DFT-r2SCAN gives Al_i in amorphous Y$_{2}$Si$_{2}$O$_{7}$ (q = +3 e, averaged over the simulation cells) (remark: a learned potential made the glass) an atoms-in-molecules charge of Al at the migration TS of 2.57 e, a total magnetisation at the diffusion saddle point of 0 μ_B, a NN distance of Al (migration transition state, TS) of 1.75 angstrom and a host strain energy at the saddle point of the hop of 7.96 eV. PBE0-D3(BJ)//ωB97X-D3(BJ) predicts that gas-phase SiH$_{3}$(NH$_{2}$) fragmentation yielding SiH$_{3}$ and NH$_{2}$ (remark: not checked against measurements) has a 0 K bond dissociation energy of 4.17 eV.